First-principles data

Ba2Ni3 in P-3m1 was studied in DFT-r2SCAN, where its cell volume per atom equals 28 Å^3/atom. CuNiS4 in P21/c was studied in DFT-r2SCAN, where its cell volume per atom equals 16 Å^3/atom. tetragonal HfNb2MoS2 in P4mm was studied in MS2, where its net spin moment equals 0.0 μ_B/atom. Within DFT-r2SCAN, Li2SrCr2Se5 in P1 is found to have a cell volume per atom of 21 Å^3/atom. Within r²SCAN+D4, the (201) face of monoclinic arsenic triselenide in P2_1/m is found to have a surface energy per unit area of 0.2 J/m². Li2CdGe in F-43m (start: HSE06) was studied in G0W0@HSE06 with spin-orbit coupling, where its energy margin of the topological classification (G0W0) equals 0.19 eV and its E_inv (G0W0, negative for inverted bands) equals 0.19 eV. Within r²SCAN+U, tetragonal NaCoTaO4 in P4_122 is found to have a net spin moment of 0.0 μ_B/atom. rhombohedral SnSbTe in R-3m was studied in r²SCAN+rVV10, where its mass per unit volume equals 6.22 g/cm^3, its energy above the convex hull of competing phases equals 14 meV per atom, its cohesive energy E_c equals 3.10 eV atom⁻¹ and its total DOS at the Fermi energy equals 0.04 per eV per atom. Pt8ReO4(PO4)(SO4)6 in P-4 was studied in DFT-r2SCAN, where its cell volume per atom equals 14 Å^3/atom. Within DFT-r2SCAN, CaNi5H7 in P63mc (element: H) is found to have an avg. E_bind per H atom of 0.26 eV, a relative volume increase over the lattice with all hydrogen extracted of 28.9 % and an energy above competing phases after complete H removal of 1 meV per atom. monoclinic Mg3HfO5 in P2_1/c was studied in DFT-r2SCAN, where its mass per unit volume equals 5.80 g/cm^3, its energy above the convex hull of competing phases equals 35 meV per atom and its cohesive energy E_c equals 6.07 eV atom⁻¹. hexagonal Hf2VN4 in P6_3/mmc was studied in DFT-r2SCAN (remark: the magnetic order is undecided), where its net spin moment equals 0.1 μ_B/atom. Within r²SCAN+rVV10, monoclinic Ga3SbAs2 in C2 is found to have a net spin moment of 0.0 μ_B/atom. Within DFT-r2SCAN, trigonal Na2Sr2Nb6W3Te3O36 in P-3m1 is found to have a shear elastic modulus of 87 GPa and a Young's modulus of elasticity of 196 GPa. Within r²SCAN+rVV10, triclinic AlSi5B23 in P1 is found to have a shear elastic modulus of 134 GPa and a Young's modulus of elasticity of 319 GPa. triclinic PNTe in P-1 was studied in r²SCAN+rVV10, where its cell volume per atom equals 22 Å^3/atom. ZrFeBi in F-43m (double counting: fixed, bands: pbesol, kelvin: 600) was studied in PBEsol+DMFT at 600 K with a fixed double counting, where its magnetic-ion character at the poorer band edge in DMFT, set to 0 if gapless or if a wide band determines the gap equals 0.00 %. D03 Ta3W in Fm-3m was studied in DFT-r2SCAN, where its net spin moment equals 0.0 μ_B/atom. The (210) face of orthorhombic ThIrCu in Pnma was studied in DFT-r2SCAN, where its vacuum work function equals 3.5 eV. tetragonal CoSnWO6 in P-42_1m was studied in r²SCAN+U+rVV10 (remark: the magnetic order is undecided), where its site magnetic moment (max.) equals 2.56 Bohr magnetons, its μ_0M_s equals 0.34 T and its energetic preference for ferromagnetism over the lowest-lying alternative ordering equals 0.0 meV per magnetic atom. VPd5Cu2 in P4/mmm was studied in DFT-r2SCAN, where its net spin moment equals 0.0 μ_B/atom. Within DFT-HSE06, rhombohedral LiSr3RuO6 in R-3c is found to have a calculated smallest valence-to-conduction band separation at the same k-point of 2.93 eV. Within r²SCAN+D4, rhombohedral Bi2GeSe4 in R-3m is found to have a cell volume per atom of 28 Å^3/atom. rhombohedral Ta2Cr2C3 in R-3m was studied in DFT-r2SCAN, where its formation energy equals -0.4 eV atom⁻¹. Within DFT-r2SCAN, Sr2AlSbO5 in Pca21 is found to have a cell volume per atom of 16 Å^3/atom. Within DFT-r2SCAN, Cr5Mn4FeH10 in P4/m is found to have a site magnetic moment (max.) of 2.49 Bohr magnetons, a μ_0M_s of 0.00 T and a spin polarization ratio at the Fermi energy (absolute value) of 0.00 %. Within DFT-r2SCAN, KTa50Te10 in I4/m is found to have a net spin moment of 0.0 μ_B/atom. tetragonal Gd2Ni2O5 in P4/mmm was studied in r²SCAN+U, where its shear elastic modulus equals 58 GPa and its Young's modulus of elasticity equals 153 GPa. Within r²SCAN+U, monoclinic NiPd2O3 in C2/c is found to have a formation energy of -0.7 eV atom⁻¹. monoclinic Ba3YN3 in Cm was studied in DFT-r2SCAN, where its cell volume per atom equals 28 Å^3/atom. rhombohedral YPd4Ga3 in R3 was studied in DFT-r2SCAN, where its formation energy equals -0.7 eV atom⁻¹. CaBi2SnO8 in C2/m was studied in DFT-HSE06, where its calculated smallest valence-to-conduction band separation at the same k-point equals 1.17 eV.